{"formula": "TiCr2SiC4", "sg": "P3m1", "xc": "DFT-PBEsol", "near-Fermi-level density of states (DOS, window half-width ≈ 0.2 eV) [states/eV per atom]": 0.407, "Hill-averaged shear modulus GH [GPa]": 65.92, "isotropic Young's modulus in the Voigt–Reuss–Hill (VRH) scheme [GPa]": 178.8, "elastic constant C11 [GPa]": 336.0, "elastic constant C12 [GPa]": 202.9, "elastic constant C13 [GPa]": 140.2}
{"formula": "Al2CuRh3", "sg": "P4/mmm, no. 123", "xc": "optB86b-vdW", "near-Fermi-level density of states (DOS, window half-width ≈ 0.2 eV) [states/eV per atom]": 0.506}
{"formula": "InCuAg4", "sg": "P3m1, no. 156", "xc": "DFT-r2SCAN", "near-Fermi-level density of states (DOS, window half-width ≈ 0.2 eV) [states/eV per atom]": 0.261, "polarization-averaged intraband plasma energy [eV]": 7.406, "in-plane Drude plasma frequency [eV]": 7.308, "ωp ∥ c [eV]": 7.598, "direction-averaged ρλ [10⁻¹⁶ Ω m²]": 11.05, "ρλ perpendicular to the c-axis [10⁻¹⁶ Ω m²]": 10.68}
{"formula": "TaN", "sg": "Pm-3m", "case": "on the lattice of WN", "xc": "DFT-HSE06", "near-Fermi-level density of states (DOS, window half-width ≈ 0.2 eV) [states/eV per atom]": 0.553}